Calculated properties

α-cristobalite SiO$_2$(101) surface with 4.9 NH$_2$ groups per nm², etch step (*O)3SiF + HF(g) → (*O)2SiF2 + *OH (HF breaking the Si-O back bond, with a neighbouring group of the surface as the proton's relay), simulation cell of 1.63 nm² by HSE06-D3(BJ)//r2SCAN+rVV10 (remark: the surface is metastable, as it has a lower form) -> computed E$_{gap}$ (thin slab, incl. surface states, before reaction) 5.93 eV, highest occupied level of the slab relative to the vacuum level before reaction -6.62 eV, lowest unoccupied level of the slab relative to the vacuum level before reaction -0.69 eV, computed electronic gap of the thin slab model with surface-bound products, counting surface states 5.89 eV
gaseous CCl2BrI, name: bromodichloroiodomethane by binary-encounter-Bethe (BEB) theory on G0W0 levels//ωB97X-D3(BJ) (remark: this method missed its lab check) -> maximum of the total ionization cross section σ$_{ion}$(E) for electron collisions 18.1 Å²
a-GaZnO (Ga:Zn = 5:1), Ga atom (bonded to 4 O; to 5 O without the defect; 3.78 Å from the defect) at an O vacancy holding one H (charge -1; as H on metal; the missing O was bonded to 3 Ga and 1 Zn; nearest metals Ga at 1.6 Å, Ga at 1.7 Å, Ga at 2.3 Å, Zn at 2.6 Å and Ga at 3.4 Å) by DFT (r2SCAN) (remark: such values missed their lab check; a learned potential made the glass; metals trap two of the electrons) -> C_Q(⁷¹Ga) -20.8 MHz, asymmetry parameter η of the electric field gradient tensor 0.52
HfZrO$_4$ [Pc], nitrogen dopant on an oxygen site adjacent to an aluminum dopant on a hafnium site, polar orthorhombic phase, Hf and Zr in alternate (001) planes, charge +3, at a 3-fold site of O, C1 symmetry, local vibrational mode: the highest of 2 by DFT (r2SCAN) (remark: its lab check passed, but had no case like this) -> harm. freq. 1171 cm^-1, localised-mode wavenumber in the harmonic approximation for ¹⁵N rather than ¹⁴N on the defect's N site 1148 cm^-1
uncoated Cu$_2$O(111) substrate, ordered monolayer of the carboxylic acid C8H8O2 (R-COOH → RCOO* + H*, R = benzyl, H* on a surface anion), molecules packed at 4.84 per nm², 3 to a cell by rev-vdW-DF2 (remark: not checked against measurements; a non-stoichiometric surface may be more stable; not every molecule is bonded to the surface; protons moved, so the layer isn't quite the equation's product; includes a rearrangement of the surface) -> per-molecule reaction energy ΔE$_r$ (from the uncoated surface and gaseous reactant, ΔE$_r$ < 0 favorable) -1.64 eV, ΔE$_{rxn}$ per unit area (vs uncoated surface + gas, negative if exothermic) -7.9 eV/nm²
bare TiN (100) substrate, Co atom (in C11H10Co2O5; bonded to 5 C and Co) of the adsorbed product of the step CCTBA → CO* + C11H10Co2O5* (CCTBA dissociates at its Co-C bond), surface concentration Γ = 0.86 nm⁻² by r2SCAN ΔSCF on r2SCAN+rVV10 geometries (remark: its lab check passed, but had no case like this; its calibration, in a metal, may not carry over; the product may have lower forms; a charge-transfer final state, so the main line may lie higher; less sure for a transition metal in a compound) -> Co 2p3/2 core-level binding energy (CLBE, Fermi-level reference, aligned to one measured peak) 780.22 eV
C interstitial near the nitrided SiO$_2$/4H-SiC interface on the polar faces, 1.2 Å into the amorphous SiO2 from interface 1, the Si face, (0001), of 4H-SiC against nitrided SiO2, bonded to 1 C + 1 H at charge +2, bonded to 1 C + 1 H + 2 Si at charge -2 by TASK (remark: one site in one model; shallow levels aren't counted; the defect moves or rebonds away from this site) -> thermodynamically stable charge state with E$_F$ at the 4H-SiC valence band maximum 2 e, q(E$_F$ = E$_C$), 4H-SiC -2 e
reaction Ta((CH3)3CN)(N(CH3)2)3(g) + 2 SiH2Cl2(g) → TaSi2(s) + CH3C(CH2)CH3(g) + 2 CH3NCH2(g) + 2 HCN(g) + 7/2 H2(g) + 4 HCl(g) by CCSD(T) with measured sublimation enthalpies and rev-vdW-DF2's formation energy of the solid -> ΔH$_r$ at 298 K 8.10 eV
amorphous Si$_{52}$N$_{56}$H$_{16}$ (a model of Si-rich SiN:H at 13 at.% H concentration), reaction Si-Si + NH3 → Si-NH2 + H-Si of one molecule with one Si-Si bond, one 2.43 Å Si–Si bond picked for a low transition state, attacked Si bonded to 3 N and 1 Si, leaving Si bonded to 1 H, 2 N and 1 Si at 106°, 110° and 117° to the bond by r2SCAN on r2SCAN+rVV10 geometries (remark: barely checked against measurements; the glass is a bond-switching model; other bonds change too; probably about 0.2 eV too low, to judge by coupled cluster on molecules; the highest of 2 saddles; leaves out any barrier to the bond's final parting; a higher saddle may lie on the way) -> saddle-point energy (isolated molecule + pristine glass taken as zero) 1.44 eV, activation energy E$_a$ from the lowest-energy pre-reaction state at the bond 1.54 eV
a-SiBCN containing 8 at.% H (Si$_{28}$B$_{24}$N$_{54}$C$_8$H$_{10}$ cell), reaction Si-N + CH3OH → Si-OCH3 + H-N of one molecule with one Si-N bond, with the unreacted molecule adjacent to a single typical 1.75 Å bond, target Si 4-fold coordinated by N, leaving N 3-fold by Si at 99° and 125° to the bond by r2SCAN+rVV10 (remark: the glass is a bond-switching model) -> Si–N distance (attacked atom to leaving atom) 1.75 angstrom, Si–O_mol distance at the attacked Si 3.98 angstrom, O–H distance (O from the molecule, H the transferred atom) 0.98 angstrom, separation between the departing nitrogen and the hydrogen being transferred 4.06 angstrom
aqueous-phase scission of the aluminum–nitrogen bond in AlCl2(H2O)-NH2 (a molecular model for AlN) by HCl, with 3 extra waters treated explicitly, 1 mol L⁻¹ preassembled etchant, metal first coordinates the incoming group by LC-ωPBE-D3(BJ)/SMD//B3LYP-D4 (remark: this method missed its lab check; the metal has fewer neighbors than in many solids, so may react far more easily than its film; the metal may hold too few waters; ωB97M-V's barriers on metals are below measured ones) -> effective activation Gibbs energy at 25 °C (maximum rise above the lowest preceding minimum, reactants included) 85.1 kJ mol⁻¹, base-10 logarithm of the per-bond Eyring rate in s⁻¹ at 25 °C and a pre-associated etchant concentration of 1 mol L⁻¹ -2.1
Ag [Fm-3m], Os on Ag's site at the 1/2⟨110⟩ edge dislocation, Burgers vector 1/2⟨110⟩, line along ⟨112⟩, glide plane (111), one defect per 9.9 Å of line by RPBE on PBEsol geometries (remark: the same calculation in r2SCAN missed its lab check) -> defect–dislocation binding energy, positive for attraction 0.01 eV